Calculated properties

cubic Cu2S in Pn-3m by SevenNet-0+D3(BJ) (machine-learned potential) -> elastic constant C11 61.36 GPa, elastic constant C12 73.29 GPa, elastic constant C44 -13.35 GPa
AgI in Pm-3m by GGA-PBEsol (remark: doubtful: the cell is unstable against strain in DFT) -> elastic constant C11 83.40 GPa, elastic constant C12 25.44 GPa, elastic constant C44 -22.38 GPa
tetragonal CaO2 in I4/mmm by GGA-PBE (remark: doubtful: the cell is unstable against strain in DFT) -> elastic constant C11 216.8 GPa, elastic constant C12 57.18 GPa, elastic constant C13 31.07 GPa, elastic constant C33 37.86 GPa, elastic constant C44 -180.2 GPa
tetragonal Zr4CP4 in I4/mmm by GGA-PBEsol -> elastic constant C11 150.8 GPa, elastic constant C12 104.8 GPa, elastic constant C13 63.44 GPa, elastic constant C33 99.90 GPa, elastic constant C44 0.15 GPa
hexagonal AlLaSe3 in P6_3/mmc by SevenNet-l3i5 (machine-learned potential) -> elastic constant C11 55.41 GPa, elastic constant C12 56.42 GPa, elastic constant C13 53.76 GPa, elastic constant C33 72.29 GPa, elastic constant C44 33.48 GPa
hexagonal WTiPS in P-6m2 by PET-OMat-S (machine-learned potential) -> elastic constant C11 148.1 GPa, elastic constant C12 174.3 GPa, elastic constant C13 100.9 GPa, elastic constant C33 198.9 GPa, elastic constant C44 64.75 GPa
tetragonal Sc2Se2Te in I-4m2 by DFT-LDA (remark: doubtful: the cell is unstable against strain in DFT) -> elastic constant C11 82.31 GPa, elastic constant C12 42.20 GPa, elastic constant C13 47.00 GPa, elastic constant C33 127.7 GPa, elastic constant C44 -9.93 GPa
CaHgZn2S4 in P3m1 by GGA-PBE (remark: doubtful: the cell is unstable against strain in DFT) -> elastic constant C11 72.39 GPa, elastic constant C12 37.75 GPa, elastic constant C13 36.89 GPa, elastic constant C33 107.6 GPa, elastic constant C44 -53.08 GPa